First-principles data

Task: estimate the MACE-MPA-0 (machine-learned potential) result for Ga3AlN2SbP [Cm] (1 + 1 superlattice).
Answer: V/N 18.4 A^3/atom

Q: What does GGA-PBEsol give for face-centered cubic palladium (remark: doubtful)?
A: The electronic density of states near the Fermi level (within about 0.4 eV) is 1.639 states/eV per atom.

Task: estimate the LDA result for an ultrathin sheet of tantalum disulphide (2L, θ = 180°, S atop S).
Answer: electron work function 6.19 eV

Task: estimate the GGA-PBE result for In₄P₂SbAs [P-4m2, No. 115] (periodic 1/1 multilayer).
Answer: ρ_calc 5.035 g/cm^3, nearest-neighbor distance averaged over all atoms 2.650 Å, lattice constant a 4.374 Å, c-axis length 12.38 Å, mean bond length at the Sb site for 4-fold coordination 2.810 Å and mean bond length at the As site for 4-fold coordination 2.675 Å

Task: estimate the PET-OMat-S (machine-learned potential) result for Al₂VSbO₈ [P3m1, No. 156] (periodic 1/1 multilayer).
Answer: V/N 22.9 A^3/atom

Task: estimate the PBE+D3(BJ) result for an ultrathin sheet of tin(IV) oxide (2L, θ = 180°, O atop O).
Answer: E_vac − E_CBM 5.87 eV

Q: What does PET-OMAD-S (machine-learned potential) give for Ba₂AgAuBi₂ [P-3m1, No. 164] (periodic 2/2 multilayer)?
A: The E_form is -0.71 eV/atom.

Task: estimate the PBE+D3(BJ) result for PbSiSnGe [Pm, No. 6] (periodic 2/2 multilayer) (remark: doubtful: it includes the strain energy of another functional's geometry).
Answer: E_form 0.25 eV/atom

Task: estimate the PBE+D3(BJ) result for an ultrathin sheet of vanadium(IV) telluride (parallel-stacked bilayer with Te directly above non-interfacial Te).
Answer: lattice constant a 3.529 Å, nearest-neighbor distance averaged over all atoms 2.673 Å, geometric thickness (center to center of the outermost atoms) 9.974 Å and distance between the centres of the two layers 6.488 Å

Q: What does LDA give for an ultrathin sheet of GeBiSbTe₄ (2L, θ = 180°, Te atop Te) (remark: doubtful: the gap is so narrow that the bands may be crossed or inverted)?
A: The calculated smallest direct gap is 0.327 eV.

Task: estimate the LDA+SOC result for TiTaMo₂ [C2/m, No. 12].
Answer: electronic density of states near the Fermi level (within about 0.4 eV) 1.044 states/eV per atom

Task: estimate the rev-vdW-DF2 result for an ultrathin sheet of B₂CTe (bilayer, one layer rotated by 180°, B directly above Te) (remark: doubtful).
Answer: electron work function 3.18 eV